Computed values

- RhRuTi<sub>2</sub> (110) surface [Fm-3m, #225], film thickness 4.3 Å: HSE06 hybrid DFT work function 4.19 eV
- Se<sub>2</sub>Te [C2, #5], Sb substitutional on Te (Sb<sub>Te</sub>), substitution level 1/8: r²SCAN+D3(BJ) calculated widest gap near the Fermi level 0.275 eV, calculated gap between filled and empty levels 0.000 eV
- Mg2Pd3Si [R-3m], Bi substituting for Si, 1 in 4: DFT (PBEsol) density of states within about 0.4 eV of the Fermi level 0.288 states/eV per atom
- F<sub>6</sub>NbZn [P312, #149], neutral F self-interstitial (F<sub>i</sub>), supercell size: 24 atoms: r2SCAN meta-GGA largest shift of a host atom 0.785 Å
- Mo<sub>3</sub>Nb<sub>2</sub>S<sub>7</sub>Se<sub>3</sub> [Cm, #8], neutral antisite Nb on the Mo sublattice (Nb<sub>Mo</sub>) (next to 3 S and 3 Se), supercell size: 45 atoms: r²SCAN+D3(BJ) mean outward shift of the defect site's first shell of neighbours 0.039 Å, largest shift of a host atom 0.050 Å
- Pd<sub>3</sub>Rh<sub>2</sub>, thin film exposing the (0001) face, around 11 Å thick, {111} surface in the parent cubic setting, substitutional Cu on the outermost Rh sites: HISS density of states within about 0.2 eV of the Fermi level 0.759 states/eV per atom
- AlFeMnMo (110) surface [F-43m, #216], film thickness 4.1 Å: r2SCAN meta-GGA (remark: doubtful) magnetic moment 1.00 μB/atom
- Heusler FeCo2Ge [Fm-3m]: OFR2 density of states within about 0.4 eV of the Fermi level 0.847 states/eV per atom, spin polarisation near the Fermi level -60.07 %, largest spin moment on one atom 2.967 μB
- In3GaAl6As6Sb4 [C2]: r2SCAN meta-GGA hole mass (harmonic mean over directions) 0.173 m_e, energy of mixing from Ga2Al3As3Sb2 and In2Al3As3Sb2 in the I-4m2 structure 0.574 meV/atom
- CsRbTe3 [Cmc21], (110) surface, 20.5 Å film: HSE06 hybrid DFT surface energy 0.12 J/m2
- Sc6GeTe5 [C2/m], (010) surface, 6.1 Å film: HSE06 hybrid DFT density of states within about 0.2 eV of the Fermi level 0.402 states/eV per atom
- ordered W<sub>0.5</sub>Mo<sub>0.5</sub> (010) surface [Cmme, #67], film thickness 6.7 Å: EAM (force field) surface energy 2.36 J/m2